Calculated properties

monoclinic Zr$_2$ScMg$_3$ (space group C2/m)
functional: r²SCAN+SOC
DOS near E$_F$ (about ±0.4 eV): 0.872 states/eV per atom

monoclinic Cu$_2$SiTe$_3$ (space group Cm)
functional: BLYP
DOS near E$_F$ (about ±0.4 eV): 0.271 states/eV per atom

trigonal NiPd$_7$Pt$_4$ (space group P$\bar{3}$m1), palladium-site cobalt ($\mathrm{Co_{Pd}}$) (site 3 of 4), 14.3% Co doping
functional: PBEsol+DMFT
max. long-lived d moment (PM state): 1.530 μ_B
instantaneous d-shell moment (maximum over sites): 1.914 μ_B

Pb5HgTe6 (space group C2/m), (010) surface, 13.5 Å film
functional: PBEsol
electron affinity χ: 3.87 eV

monoclinic Sn$_8$Ge$_4$Pb$_3$Si (space group Pm)
functional: r2SCAN
mean atomic volume: 31.9 Å3/atom

Ti2CuAl3 (space group P3m1), neutral Ti vacancy (next to 6 Al and 6 Ti), 24-atom cell
functional: r2SCAN
average outward relaxation of the first-neighbor shell around the defect: -0.031 Å
largest host-atom relaxation distance: 0.505 Å

Ag2CoAlF7 (space group Imma), neutral Ag vacancy (4-fold site), 44-atom cell
functional: r2SCAN
average outward relaxation of the first-neighbor shell around the defect: 0.111 Å
largest host-atom relaxation distance: 0.119 Å

Ag$_2$Sr$_2$Ge, (010) surface slab, thickness: approx. 12 Å, indexing: ordered cell
functional: HSE06
DOS near E$_F$ (about ±0.2 eV): 0.340 states/eV per atom

tetragonal Al$_6$Ni$_5$Pt (space group P4/mmm)
functional: r²SCAN+rVV10
DOS near E$_F$ (about ±0.4 eV): 0.403 states/eV per atom

NiGa2O4 (space group Imma)
functional: r2SCAN
remark: not the ground state
unit-cell edge length a: 5.782 Å
lattice parameter b: 5.905 Å
unit-cell parameter c: 8.248 Å

tetragonal GaNi$_4$Fe$_3$ (space group I4/mmm), neutral vacant gallium site ($\mathrm{Va_{Ga}}$), cell size N$_{atoms}$ = 32
functional: r2SCAN
DOS near E$_F$ (about ±0.4 eV): 0.590 states/eV per atom
electron spin polarization in an energy window around E$_F$: -47.43 %
total spin magnetic moment of the cell: 44.79 μ_B
maximum atom-resolved spin moment: 3.072 μ_B

monoclinic PdSiS$_3$ (space group C2/m), palladium-site gold ($\mathrm{Au_{Pd}}$), 1 in every 6 substituted
functional: PBEsol
calculated widest gap in the density of states around E$_F$: 0.693 eV
calculated HOMO-LUMO energy gap ΔE$_{HL}$: 0.000 eV

CuPN2 (space group I-42d), V substituting for P, 1 in 10
functional: HSEsol
calculated widest gap in the density of states around E$_F$: 2.176 eV
calculated HOMO-LUMO energy gap ΔE$_{HL}$: 2.176 eV

tetragonal NaSe$_2$ (space group I$\bar{4}$2d), sodium-site strontium ($\mathrm{Sr_{Na}}$) (site 1 of 2), 1 in every 16 substituted
functional: PBEsol
substitution energy: -1.61 eV

RhSbS3 (space group P21/m), sheet, 3 layers
functional: rVV10
ionisation energy: 5.21 eV

monoclinic Pd$_4$Ru$_2$Os (space group C2/m)
functional: HSE06
heat of formation: 0.18 eV/atom

orthorhombic Cu$_4$Ag$_5$(010) slab (space group Fmm2), 11.8-Å-thick slab
functional: SCAN+rVV10
remark: doubtful: it includes the strain energy of another functional's geometry
specific surface energy: 1.35 J m-2

orthorhombic Ru$_2$Co$_3$Ir$_4$ (space group Imm2)
functional: PBEsol
DOS near E$_F$ (about ±0.4 eV): 1.194 states/eV per atom
E$_{mix}$ (ref. Ir$_4$Co$_5$ and Ir$_4$Ru$_5$, both I4/mmm): 33.35 meV per atom

orthorhombic Co$_2$FeB(010) slab (space group Pnma), 13.0-Å-thick slab
functional: HSE06
calculated band gap: 0.00 eV

monoclinic Zn$_4$STe$_2$Se (space group Pm)
functional: HSE06
calculated band gap: 1.62 eV

monoclinic PdV$_5$(100) slab (space group C2/m), 13.3-Å-thick slab
functional: HISS
remark: doubtful: it includes the strain energy of another functional's geometry
specific surface energy: 2.89 J m-2

InAlGa4PAs5 (space group Cm)
functional: PET-OMat-S (machine-learned potential)
K$_0$: 60 GPa

hexagonal Ti$_7$HfS$_8$ (space group P$\bar{6}$m2)
functional: PET-OMAD-S (machine-learned potential)
elastic stiffness constant C$_{44}$: 139.2 GPa
maximum zone-centre vibrational frequency of the computational cell: 390.7 cm^-1
E$_{mix}$ (ref. TiS and HfS, both P$\bar{6}$m2): 9.479 meV per atom
polycrystalline Poisson's ratio ν (Hill average): 0.201
aggregate compressional wave velocity V$_P$: 7.220 km s⁻¹
transverse sound velocity v$_t$ of the polycrystalline aggregate: 4.418 km s⁻¹

rhombohedral Al$_4$InAs$_4$Sb (space group R3m)
functional: SG4
electron effective mass m*: 0.07 m0

monoclinic Nb$_2$BaO$_6$ (space group C2/m)
functional: r2SCAN
remark: doubtful
reciprocal of the direction-averaged inverse hole effective mass: 1.410 m0

Ca2Ir2InSn3 (space group Cm), neutral Sn-on-Ca antisite (next to 2 In, 3 Ir and 8 Sn), 32-atom cell, from the pure elements
functional: HSE06
remark: doubtful: it includes the strain energy of another functional's geometry
defect formation energy: 1.81 eV

monoclinic ZrScSr$_2$O$_6$(010) slab (space group P2$_1$/c), 8.7-Å-thick slab
functional: r2SCAN
DOS near E$_F$ (about ±0.2 eV): 1.000 states/eV per atom

tetragonal MoTiC (space group I4$_1$md)
functional: LDA
DOS near E$_F$ (about ±0.2 eV): 0.722 states/eV per atom

orthorhombic Al$_3$PtRhRu (space group Amm2), neutral vacant aluminum site ($\mathrm{Va_{Al}}$) (next to 6 Al, 2 Pt, 4 Rh and 2 Ru), 24-atom supercell, referenced to the pure elements
functional: r2SCAN
defect formation energy: 2.88 eV

Ag2HgSiS3Se (space group Cm)
functional: SCAN+rVV10
reciprocal of the direction-averaged inverse hole effective mass: 1.005 m0

tetragonal Al$_4$PtRh$_3$(110) slab (space group P4/mmm), 10.4-Å-thick slab
functional: r2SCAN
nearest-neighbor distance averaged over all atoms: 2.550 Å
film thickness measured between the outermost atomic centers: 8.479 Å
shortest interatomic distance d$_{min}$: 2.477 Å

half-Heusler RhThSb(110) slab, 7.0-Å-thick slab
functional: HSE06
ionisation energy: 3.54 eV